Computed values

MgBe$_{2}$O$_{3}$ (space group Cmc2$_{1}$, orthorhombic), (110) slab / DFT-r2SCAN / γ$_{surf}$ 1.41 J/m2